We ran DFT (PBEsol) on HfRhAs (Pnma) and found that its B0 is 202 GPa.
When SrAgTaS₄ (P2₁/m) is calculated with SevenNet-0 (machine-learned potential) (remark: doubtful: it relaxed to a cell whose proportions differ from the given one's by over 8%), the B0 is 12 GPa.
We ran DFT (r2SCAN) on La3Pt3InGaSn (Pm) and found that its B0 is 97 GPa.
We ran DFT (PBEsol) on Ta₄MoC₄ (I4/m) and found that its B0 is 299 GPa.
We ran SevenNet-l3i5 (machine-learned potential) on IrNiCu₂ (P4mm) and found that its B0 is 148 GPa.
We ran PET-OMAD-S (machine-learned potential) on CsPbSe3 (P-1) and found that its B0 is 12 GPa.
We ran DFT (PBEsol) on Zr₂MoGe₆ (C222) and found that its B0 is 140 GPa.
When Ni₂Zr₃Ge₄ (C2/m) is calculated with DFT (PBEsol), the B0 is 148 GPa.
We ran SevenNet-0 (machine-learned potential) on WMo₂Si₆ (Fmmm) and found that its B0 is 209 GPa.
We ran PET-OMAD-S (machine-learned potential) on LiScIrSb (F-43m) and found that its B0 is 123 GPa.
We ran PET-OMat-S+D3(BJ) (machine-learned potential) on BaPdS₂ (Cmcm) and found that its B0 is 46 GPa.
When Ag2ZnCl4 (I-4) is calculated with DFT (PBEsol), the B0 is 13 GPa.
We ran DFT (PBEsol) on Sr₂Pd₂Zn₃ (C2/m) and found that its B0 is 59 GPa.
When AgCu9 (Pmmm) is calculated with EAM (force field), the B0 is 137 GPa.
When HfZr2NbN4 (P4/mmm) is calculated with DFT (PBEsol), the B0 is 284 GPa.
We ran EAM (force field) on Pd₇Au₃ (C2/m) and found that its B0 is 181 GPa.